First-principles data

When a free-standing (100)-cut membrane of rutile-structured SnO$_2$ (P42/mnm) comprising 8 cationic layers (zero adsorbate coverage) is calculated with r2SCAN+rVV10 (remark: not checked against measurements), the effective coordination number in cation layer 1 from the surface, averaged over both faces is 4.9, the effective coordination number in cation layer 2 from the surface, averaged over both faces is 6.0, the effective coordination number in cation layer 3 from the surface, averaged over both faces is 6.0 and the effective coordination number in cation layer 4 from the surface, averaged over both faces is 6.0.

We ran scalar-relativistic LDA on a single gas-phase pair of neutral C and Te atoms (lowest state found, E(AB) − E(A) − E(B)) (remark: not checked against measurements) and found that its pair potential V(r) at r = 1 Å is 57.36 eV, its pair potential V(r) at r = 1.1 Å is 34.52 eV, its pair potential V(r) at r = 1.2 Å is 19.06 eV, its pair potential V(r) at r = 1.3 Å is 8.826 eV, its pair potential V(r) at r = 1.4 Å is 2.252 eV and its pair potential V(r) at r = 1.5 Å is -1.829 eV.